At the scalar-relativistic PBE0 level, a pair of neutral Cd and Os atoms in vacuum (zero of energy at infinitely separated atoms, lowest electronic state obtained) (remark: not checked against measurements; lacks spin-orbit coupling, which matters here) shows a pair potential V(r) at r = 1.1 Å of 174.5 eV, a pair potential V(r) at r = 1.2 Å of 113.7 eV, a pair potential V(r) at r = 1.3 Å of 74.63 eV, a pair potential V(r) at r = 1.4 Å of 49.44 eV, a pair potential V(r) at r = 1.5 Å of 33.00 eV and a pair potential V(r) at r = 1.6 Å of 21.96 eV.
According to scalar-relativistic CCSD(T), a pair of neutral Li and Ti atoms in vacuum (zero of energy at infinitely separated atoms, lowest electronic state obtained) (remark: not checked against measurements) has a pair potential V(r) at r = 1.3 Å of 5.808 eV, a pair potential V(r) at r = 1.4 Å of 4.216 eV, a pair potential V(r) at r = 1.5 Å of 3.106 eV, a pair potential V(r) at r = 1.6 Å of 2.312 eV, a pair potential V(r) at r = 1.8 Å of 1.204 eV and a pair potential V(r) at r = 2 Å of 0.474 eV.
At the scalar-relativistic MP2 level, an isolated pair of neutral Cl and Br atoms (lowest electronic state found, relative to the separate atoms) (remark: not checked against measurements) shows a pair potential V(r) at r = 1.5 Å of 8.838 eV, a pair potential V(r) at r = 1.6 Å of 4.085 eV, a pair potential V(r) at r = 1.8 Å of -0.691 eV and a pair potential V(r) at r = 2 Å of -2.227 eV.
At the scalar-relativistic CCSD(T) level, an isolated pair of neutral Ne and Cd atoms (lowest electronic state found, relative to the separate atoms) (remark: not checked against measurements) shows a pair potential V(r) at r = 1.1 Å of 56.26 eV, a pair potential V(r) at r = 1.2 Å of 35.98 eV, a pair potential V(r) at r = 1.3 Å of 23.08 eV, a pair potential V(r) at r = 1.4 Å of 14.94 eV, a pair potential V(r) at r = 1.5 Å of 9.800 eV and a pair potential V(r) at r = 1.6 Å of 6.538 eV.
At the scalar-relativistic MP2 level, an isolated pair of neutral Ca and V atoms (lowest electronic state found, relative to the separate atoms) (remark: not checked against measurements) shows a pair potential V(r) at r = 0.3 Å of 3640.0 eV, a pair potential V(r) at r = 0.35 Å of 2464.0 eV, a pair potential V(r) at r = 0.4 Å of 1717.2 eV, a pair potential V(r) at r = 0.45 Å of 1236.8 eV, a pair potential V(r) at r = 0.5 Å of 919.9 eV and a pair potential V(r) at r = 0.6 Å of 538.3 eV.
At the scalar-relativistic r2SCAN level, a pair of neutral Ru and Re atoms in vacuum (zero of energy at infinitely separated atoms, lowest electronic state obtained) (remark: not checked against measurements) shows a pair potential V(r) at r = 0.8 Å of 652.4 eV, a pair potential V(r) at r = 0.9 Å of 382.2 eV and a pair potential V(r) at r = 1 Å of 226.6 eV.
At the scalar-relativistic PBE0 level, an isolated pair of neutral Ga and Nb atoms (lowest electronic state found, relative to the separate atoms) (remark: not checked against measurements) shows a pair potential V(r) at r = 1.3 Å of 38.72 eV, a pair potential V(r) at r = 1.4 Å of 25.34 eV, a pair potential V(r) at r = 1.5 Å of 16.51 eV, a pair potential V(r) at r = 1.6 Å of 10.41 eV, a pair potential V(r) at r = 1.8 Å of 3.716 eV and a pair potential V(r) at r = 2 Å of 0.464 eV.
At the scalar-relativistic Hartree-Fock level, an isolated pair of neutral P and Lu atoms (lowest electronic state found, relative to the separate atoms) (remark: not checked against measurements) shows a pair potential V(r) at r = 2 Å of 0.615 eV and a pair potential V(r) at r = 2.2 Å of -0.683 eV.
At the scalar-relativistic ωB97M-V level, a pair of neutral Xe and Bi atoms in vacuum (zero of energy at infinitely separated atoms, lowest electronic state obtained) (remark: not checked against measurements; lacks spin-orbit coupling, which matters here) shows a pair potential V(r) at r = 2 Å of 11.36 eV, a pair potential V(r) at r = 2.2 Å of 5.904 eV, a pair potential V(r) at r = 2.4 Å of 3.194 eV, a pair potential V(r) at r = 2.6 Å of 1.900 eV, a pair potential V(r) at r = 2.8 Å of 1.326 eV and a pair potential V(r) at r = 3 Å of 0.843 eV.
According to scalar-relativistic ωB97M-V, a pair of neutral Zr and Ta atoms in vacuum (zero of energy at infinitely separated atoms, lowest electronic state obtained) (remark: not checked against measurements) has a pair potential V(r) at r = 0.35 Å of 9828.2 eV, a pair potential V(r) at r = 0.4 Å of 6741.8 eV, a pair potential V(r) at r = 0.45 Å of 4737.8 eV, a pair potential V(r) at r = 0.5 Å of 3349.1 eV, a pair potential V(r) at r = 0.6 Å of 1751.4 eV and a pair potential V(r) at r = 0.7 Å of 993.5 eV.
According to scalar-relativistic PBE0, a pair of neutral Rh and Ir atoms in vacuum (zero of energy at infinitely separated atoms, lowest electronic state obtained) (remark: not checked against measurements; lacks spin-orbit coupling, which matters here) has a pair potential V(r) at r = 1.8 Å of 0.707 eV, a pair potential V(r) at r = 2 Å of -2.076 eV and a pair potential V(r) at r = 2.2 Å of -2.881 eV.
According to scalar-relativistic Hartree-Fock, a pair of neutral S and Rh atoms in vacuum (zero of energy at infinitely separated atoms, lowest electronic state obtained) (remark: not checked against measurements) has a pair potential V(r) at r = 1.2 Å of 38.87 eV, a pair potential V(r) at r = 1.3 Å of 24.12 eV, a pair potential V(r) at r = 1.4 Å of 14.87 eV, a pair potential V(r) at r = 1.5 Å of 8.969 eV, a pair potential V(r) at r = 1.6 Å of 5.193 eV and a pair potential V(r) at r = 1.8 Å of 1.290 eV.